baddeleyite-type TiO2 [P21/c] by GGA-PBE => computed lowest direct band-gap energy E<sub>dir</sub> 2.366 eV; vs experiment: TiO2 (anatase, I41/amd): smallest direct gap = 3.5 eV
V<sub>2</sub>Ti<sub>3</sub>Ge<sub>3</sub> [P6<sub>3</sub>/mcm, #193] by r²SCAN => E<sub>f</sub> -0.7 eV per atom
Gd2OSe2 [Pnma] by HSE06 => computed E<sub>gap</sub> 2.3 eV
NiTiGe<sub>2</sub> [Pmn2<sub>1</sub>, #31], (001) biaxial strain, ε = -1.5% by r²SCAN => maximum first-shell Ni–neighbour separation r<sub>max</sub> 2.745 Å, ε<sub>zz</sub> (z normal to the (001) plane) 1.017 %